| crystal | space group | case | functional | remark | result |
|---|---|---|---|---|---|
| SnScMg2 | P4/mmm | +1.2% biaxial strain in the (001) plane | r²SCAN | - | density of states within about 0.2 eV of the Fermi level 0.359 states/eV per atom; mean Fermi velocity 6.700 10⁵ m/s; energy relative to the unstrained cell 2.789 meV/atom; mean in-plane stress, positive in tension 1.678 GPa |
| SnIn2AgAu2 | P-4m2 | -2.25% biaxial strain in the (001) plane, other dimensions held | WC | - | density of states within about 0.2 eV of the Fermi level 0.330 states/eV per atom |
| AgBaSb | P-6m2 | - | SCAN | - | density of states within about 0.2 eV of the Fermi level 0.156 states/eV per atom; mean Fermi velocity 2.012 10⁵ m/s |
| GaZnNiLa | R3m | - | GGA-PBEsol | - | density of states within about 0.2 eV of the Fermi level 0.813 states/eV per atom; mean Fermi velocity 3.184 10⁵ m/s; shear modulus (Hill average) 27.95 GPa; Young's modulus (Hill average) 75.27 GPa; elastic constant C11 141.0 GPa; elastic constant C12 68.60 GPa |
| RuZrSi2 | R-3m | - | r²SCAN | - | density of states within about 0.2 eV of the Fermi level 0.390 states/eV per atom; mean Fermi velocity 4.675 10⁵ m/s; Drude plasma energy (mean over directions) 4.292 eV; Drude plasma energy (in the basal plane) 4.502 eV; Drude plasma energy (along c) 3.837 eV; resistivity times mean free path, ρλ (mean over directions) 15.36 10⁻¹⁶ Ω m² |
| Sc2ZnAl | P4/mmm | +2% biaxial strain in the (110) plane | GGA-PBEsol | - | density of states within about 0.2 eV of the Fermi level 0.656 states/eV per atom; mean Fermi velocity 3.429 10⁵ m/s; energy relative to the unstrained cell 8.454 meV/atom; mean in-plane stress, positive in tension 3.513 GPa |
| Cu3Au-type Ir3Ti | - | - | GGA-PBEsol | - | density of states within about 0.2 eV of the Fermi level 0.668 states/eV per atom; mean Fermi velocity 4.886 10⁵ m/s; shear modulus (Hill average) 190.2 GPa; Young's modulus (Hill average) 478.2 GPa; elastic constant C11 492.3 GPa; elastic constant C12 246.1 GPa |
| VW2C3 | Cm | - | r²SCAN+SOC | - | density of states within about 0.2 eV of the Fermi level 0.542 states/eV per atom |
| GaNbTiC | P-6m2 | - | HSE | - | density of states within about 0.2 eV of the Fermi level 0.243 states/eV per atom |
| RuTi2ScN | I4/mcm | - | r²SCAN | - | density of states within about 0.2 eV of the Fermi level 0.893 states/eV per atom |
| Hf8CN | Fm-3m | on the lattice of Ti8CN | DFT-LDA | - | density of states within about 0.2 eV of the Fermi level 0.716 states/eV per atom |
| LaAg2Al2 | I4/mmm | at 6 GPa | r²SCAN | - | density of states within about 0.2 eV of the Fermi level 0.547 states/eV per atom |
| 1T-niobium ditelluride | P-3m1 | at 1 GPa | optB88-vdW | - | density of states within about 0.2 eV of the Fermi level 0.707 states/eV per atom; mean Fermi velocity 4.049 10⁵ m/s |
| CoFePt2 | I-4m2 | - | PBEsol+SOC | not the ground state | density of states within about 0.2 eV of the Fermi level 1.476 states/eV per atom; largest spin moment on one atom 2.916 μB; largest orbital moment on one atom, in size 0.062 μB |
| AlAu | P213 | - | r²SCAN+SOC | - | density of states within about 0.2 eV of the Fermi level 0.169 states/eV per atom |
| CoN | F-43m | -4.5% uniaxial strain along [110] | HSE | - | density of states within about 0.2 eV of the Fermi level 0.537 states/eV per atom; mean Fermi velocity 5.952 10⁵ m/s; energy relative to the unstrained cell 1.327 meV/atom; uniaxial stress, positive in tension -3.381 GPa |